Calculated properties

Sn3Pb3Zr10 (P-62m, no. 189) was studied in r2SCAN meta-GGA, where its calculated energy band gap equals 0.0 eV.

Within r2SCAN+rVV10, Ag2InGaS4 (I-4) is found to have a calculated energy band gap of 1.1 eV.

MoSb2O6 (P-1, no. 2) was studied in DD-RSH-CAM with spin-orbit coupling, where its calculated energy band gap equals 2.7 eV.

Within HSE06 hybrid DFT, ScYSrTe4 (P2/m, no. 10) is found to have a calculated energy band gap of 1.1 eV.

Within r2SCAN meta-GGA, Ta3ScN4 (Pm-3m, no. 221) is found to have a calculated energy band gap of 0.0 eV.

Within DD-RSH-CAM with spin-orbit coupling, cubic perovskite strontium titanium trioxide is found to have a calculated energy band gap of 4.2 eV. Experiment gives SrTiO3 (Pm-3m) a band gap of 3.2 eV (298 K).

Within r2SCAN meta-GGA, AlMoHf (Cmcm, no. 63) is found to have a calculated energy band gap of 0.0 eV.

Hf3ZrO8 (I-42m) was studied in HSE06 hybrid DFT, where its calculated energy band gap equals 6.2 eV.

Within r2SCAN+rVV10, CaWO4 (I41/a) is found to have a calculated energy band gap of 4.5 eV.

AuCuTe2Se2 (P2/c, no. 13) was studied in HSE06 hybrid DFT, where its calculated energy band gap equals 0.2 eV.

Zr5ZnSn3 (P63/mcm) was studied in r2SCAN meta-GGA, where its calculated energy band gap equals 0.0 eV.

Within r2SCAN meta-GGA, SnZn2SiAs4 (I-4, no. 82) is found to have a calculated energy band gap of 1.0 eV.

MgB4 (magnesium tetraboride) (Pnma, no. 62) was studied in DD-RSH-CAM, where its calculated energy band gap equals 0.7 eV.

Er3ScS6 (P21/m) was studied in r2SCAN+rVV10 (remark: 4f levels left out), where its calculated energy band gap equals 1.3 eV.

Within r2SCAN meta-GGA, Ga3SiCN3 (Pm, no. 6) is found to have a calculated energy band gap of 3.0 eV.

Ho2Rh5B4 (Fmmm) was studied in r2SCAN+rVV10 (remark: 4f levels left out), where its calculated energy band gap equals 0.0 eV.